Computed values

compound; space group; case; theory; calculated lowest direct band-gap energy E_dir [eV]
C6H10F6N2Si; P2/c; at 8 GPa; DD-r²SCANH; 6.773